Q: What does transition-state theory on r²SCAN+rVV10 give for the reaction O-H* + AlEt3 → O-AlEt2* + C2H6 (AlEt3 = triethylaluminium) at a full inhibitor layer of (dimethylamino)trimethylsilane (bound by SiMe3(NMe2) + H* → SiC3H9* + C2H7N; 0.7 per nm²) on methylated amorphous SiO2 with 2.8 Si-CH3/nm² and 1.4 OH/nm² (model of SiOCH) (1.45 nm² cell, gas at 10 Pa) (remark: not checked against measurements; one patch of a glass that a learned potential made; the slab may have a lower form; with estimated vibrations)?
A: The Arrhenius activation energy for reaction from the adsorbed state (250 °C) is 1.24 eV, the log10(ν / s⁻¹) of the reaction out of the adsorbed state at 250 °C is 13.0, the base-10 logarithm of the unimolecular rate constant from the adsorbed state in s⁻¹ at 250 °C is 1.1, the log10 of the rate constant of the reverse reaction in s⁻¹ at 250 °C is -8.1, the −k_B d ln k_des/d(1/T) of the gaseous product at 250 °C is 0.21 eV and the log10 of the prefactor of desorption of the gaseous product in s⁻¹ at 250 °C is 14.9.